crystal	symmetry	case	method	remark	result
hexagonal MnCoGe	-	(11-20) facet, 4.1 Å thick layer	PBE	-	DOS within ~0.2 eV of E_F 0.823 states/eV per atom; spin polarisation near the Fermi level -17.28 %; maximum local spin moment 2.971 Bohr magnetons
CsCl-type LaHg	-	(1 1 0) facet, 8.3 Å thick layer	LDA	-	DOS within ~0.2 eV of E_F 1.161 states/eV per atom
orthorhombic BaSn	Cmcm, No. 63	-	PBE	-	DOS within ~0.2 eV of E_F 0.407 states/eV per atom; mean magnitude of the group velocity on the Fermi surface 3.438 10⁵ m/s
Pt2S2SeTe	P3m1	-	optB88-vdW	-	DOS within ~0.2 eV of E_F 0.257 states/eV per atom
orthorhombic Ta2VC3	Immm, No. 71	-	PBEsol	-	DOS within ~0.2 eV of E_F 0.423 states/eV per atom
trigonal Ga2CO	P3m1, No. 156	(11-20) facet, 10.0 Å thick layer	PBE	doubtful	DOS within ~0.2 eV of E_F 0.093 states/eV per atom
orthorhombic ZrTiSi2	Pmn21, No. 31	-	PBE	-	DOS within ~0.2 eV of E_F 0.308 states/eV per atom
rhombohedral WSiC2	R3m, No. 160	(11-20) facet, 4.7 Å thick layer	PBEsol	-	DOS within ~0.2 eV of E_F 0.443 states/eV per atom
W	Im-3m	-	PBE	-	DOS within ~0.2 eV of E_F 0.448 states/eV per atom; mean magnitude of the group velocity on the Fermi surface 8.004 10⁵ m/s
rhombohedral TaNbC2	R-3m, No. 166	(0 1 0) facet, 7.9 Å thick layer	PBE	-	DOS within ~0.2 eV of E_F 0.475 states/eV per atom
AgInTe2	R-3m	(11-20) surface, 8.4 Å film	optB88-vdW	-	DOS within ~0.2 eV of E_F 0.332 states/eV per atom
Si3C	-	thin (11-20)-oriented layer, thickness ≈ 8 Å	PBEsol	-	DOS within ~0.2 eV of E_F 0.293 states/eV per atom
rhombohedral AgAl	R-3m, No. 166	(10-11) facet, 7.7 Å thick layer	PW91	doubtful	DOS within ~0.2 eV of E_F 0.358 states/eV per atom
tetragonal YPt2Ga2	I4/mmm, No. 139	(1 0 0) facet, 6.2 Å thick layer	PBE	-	DOS within ~0.2 eV of E_F 0.801 states/eV per atom
hexagonal MoPI	P63mc, No. 186	two-dimensional (2D) nanosheet, 3-layer	PBE+D3(BJ)	-	DOS within ~0.2 eV of E_F 0.394 states/eV per atom
cubic CeB6	Pm-3m, No. 221	(1 1 1) facet, 4.7 Å thick layer	PBEsol	doubtful	DOS within ~0.2 eV of E_F 0.831 states/eV per atom; spin polarisation near the Fermi level 66.43 %